{"formula": "Mg2ZnO3(100) surface", "sg": "Cmc2_1", "case": "14.7 Å slab", "xc": "HSE06", "mean NN distance [Å]": 1.944, "extent of the slab's atomic coordinates along the surface normal [Å]": 13.08, "shortest interatomic distance [Å]": 1.890}
{"formula": "TiVAs", "sg": "P4/nmm", "xc": "SOGGA", "remark": "doubtful: it includes the strain energy of another functional's geometry", "formation energy per atom [eV atom⁻¹]": -0.8}
{"formula": "TaB2(100) surface", "sg": "I4_1/amd", "case": "9.5 Å slab", "xc": "HISS", "DOS near EF (about ±0.2 eV) [states/eV per atom]": 0.168}
{"formula": "Ga2TeSe", "sg": "P63mc", "case": "sheet, 1 layer", "xc": "r2SCAN", "remark": "doubtful", "valence band maximum below the vacuum level [eV]": 5.7}
{"formula": "Ta3CSe3", "case": "neutral tantalum vacancy (V_Ta) in a sheet, supercell size: 28 atoms", "xc": "r2SCAN", "vertical height h between the lowest and highest atoms [Å]": 5.900, "average outward movement of the atoms coordinating the defect site [Å]": 0.041, "largest host-atom relaxation distance [Å]": 0.168}
{"formula": "Nb3VRh4In2", "sg": "Amm2", "xc": "r2SCAN", "volume [Å^3/atom]": 16}
{"formula": "Sc2NbZn", "sg": "P4/mmm", "xc": "HSE06", "remark": "doubtful: the average over energy may be far from the value at the Fermi level itself, and can even change the other way", "DOS near EF (about ±0.4 eV) [states/eV per atom]": 0.631}
{"formula": "TiW2Mn(100) surface", "sg": "P4/nmm", "case": "6.5 Å slab", "xc": "r2SCAN", "remark": "doubtful: a missing or small moment may come from starting with too little spin, or none", "WF [eV]": 4.7}
{"formula": "Cd7ZnS2Se6", "sg": "Pm", "case": "arsenic on the sulfur site (As_S) (next to 3 Cd and 1 Zn), 1 in every 4 substituted", "xc": "HSEsol", "remark": "doubtful", "calculated largest gap near EF [eV]": 0.529}
{"formula": "IrPdZnSn(100) surface", "sg": "I-4m2", "case": "6.2 Å slab", "xc": "r2SCAN", "mean NN distance [Å]": 2.635, "extent of the slab's atomic coordinates along the surface normal [Å]": 4.789, "shortest interatomic distance [Å]": 2.537}
{"formula": "W3RuIr2", "sg": "P4/mmm", "xc": "TM", "remark": "doubtful: it includes the strain energy of another functional's geometry", "formation energy per atom [eV atom⁻¹]": -0.1}
{"formula": "Ta2MoCo9", "sg": "P4/mmm", "case": "copper on the cobalt site (Cu_Co) (site 3 of 4), 1 in every 36 substituted", "xc": "r2SCAN-L", "DOS near EF (about ±0.4 eV) [states/eV per atom]": 0.861}
{"formula": "Ti2Se3", "sg": "P21/m", "case": "(010) surface, 3.5 Å film", "xc": "LDA", "WF [eV]": 4.9}
{"formula": "Ba2Bi2O2Te3", "sg": "C2/m", "xc": "r2SCAN", "remark": "doubtful", "effective mass of electrons [m0]": 0.28}
{"formula": "LaScRhSi2", "sg": "I-4m2", "xc": "SCAN+rVV10", "DOS near EF (about ±0.4 eV) [states/eV per atom]": 0.407}
{"formula": "Hf2TaTiO8", "sg": "C222", "xc": "r2SCAN", "largest local magnetic moment (spin contribution) [μB]": 0.824}